Y/Mo co-substituted Pca2₁ HfO2 (Y on 12.5% of cation sites, Mo on 6.25% of cation sites), stress-free, one quasi-random Hf26Y4Mo2O64 cell; DFT-LDA (remark: not checked against measurements); Hill bulk modulus, B_H: 207 GPa; shear modulus (Voigt–Reuss–Hill average): 104 GPa
α-cristobalite SiO2(101) with OSiMe3 and OH coverages of 2.4 and 2.4 nm⁻², C atom (in C2H2; bonded to H and C, and to Si of the surface) of reacted C2H2 (turned into C3H5 (with CH3 from the slab, on Si)), coverage 0.61 per nm²; r²SCAN ΔSCF on r²SCAN+rVV10 geometries (remark: not checked against measurements; one of several forms of this termination; other products may be lower); C 1s XPS chemical shift vs. C bonded to both H and C in the free C2H2 molecule: -3.00 eV; initial-state term of the C 1s core-level binding-energy shift relative to C with H and C neighbours in gaseous C2H2: -1.08 eV; final-state screening contribution to the C 1s XPS shift with respect to C bonded to H and C in gas-phase C2H2: -1.92 eV
rutile GeO2 in P42/mnm, tetragonal, silver-on-germanium substitution (Ag_Ge), net spin 1 μB at charge 0 and 2 μB at charge -1; DD-r²SCAN (remark: such values missed their lab check); Franck–Condon shift d_FC in charge state 0, from the geometry of charge state -1: 0.91 eV; Huang–Rhys factor for lattice relaxation after the charge-state change -1 → 0, evaluated in charge state 0: 13; effective vibrational quantum ħΩ at charge 0 along the generalized coordinate Q between charge states 0 and -1: 65 meV; Franck–Condon shift d_FC in charge state -1, from the geometry of charge state 0: 1.01 eV; Huang–Rhys factor for lattice relaxation after the charge-state change 0 → -1, evaluated in charge state -1: 14; effective vibrational quantum ħΩ at charge -1 along the generalized coordinate Q between charge states 0 and -1: 66 meV
wurtzite AlN in P63mc, Be on Al's site next to Mg on Al's site, charge 0, spin 1, about C1 symmetry; PBEsol on HSE06 geometries; combined contribution of all aluminum atoms to the net spin magnetisation: 0.05 electrons; combined contribution of all beryllium atoms to the net spin magnetisation: 0.01 electrons; combined contribution of all magnesium atoms to the net spin magnetisation: 0.03 electrons; combined contribution of all nitrogen atoms to the net spin magnetisation: 1.92 electrons